Q: What does HSEsol give for a 2D sheet of HfSe2 (hafnium diselenide)?
A: The EA is 4.85 eV.

Task: estimate the DFT (PBEsol) result for a 2D sheet of WMoO6 (remark: doubtful).
Answer: EA 6.83 eV

Q: What does DFT (PBE) give for a 2D sheet of SrBi2O4 (+0.75% biaxial strain in its plane)?
A: The EA is 1.94 eV.

Task: estimate the DFT-LDA result for a 2D sheet of GeSb2S4 (remark: doubtful).
Answer: EA 5.29 eV